Crystal	Space group	System	Theory	Remark	Result
orthorhombic Cu3Al5Pt4Ta2Ti2	Fmm2, no. 42	-	r²SCAN	-	crystallographic density Dx 10.99 g cm⁻³; average distance from each atom to its closest neighbor 2.625 Å; unit cell dimension a 7.652 Å; b 8.138 Å; unit cell dimension c 15.17 Å; mean bond length at the Al site for 12-fold coordination 2.760 Å
orthorhombic Al4IrCo7Ta4	Immm, no. 71	near configuration	HSE06	doubtful: it includes the strain energy of another functional's geometry	E_int of the pair (< 0 for attraction) 0.047 eV